| compound | system | method | remark | ΔE_abs of O vs. gas-phase H2O − H2 (negative = exothermic) [eV] | energy relative to adsorbed O [eV] |
|---|---|---|---|---|---|
| interstitial O beneath the TiN(100) surface | 1.4 O/nm², most stable site at a depth of 2.15–4.3 Å | rev-vdW-DF2 | this method missed its lab check on pure metals | 4.08 | 4.60 |